Calculated properties

formula & case & functional & remark & F-B bond distance [Å] & adsorbate–surface F–Zn bond length [Å] & z coordinate relative to the highest non-hydrogen atom of the slab without adsorbate [Å] \\
\hline
hydroxylated (0001) surface of wurtzite ZnO with 5.6 bridging OH groups per nm² & F atom (bonded to B, and to Zn of the surface; one of 2 alike) of intact adsorbed BF3, 0.92 nm⁻² coverage & r2SCAN+rVV10 & the slab has an unscreened polarization field; a bond of the surface opens & 1.44 & 2.18 & 0.8 \\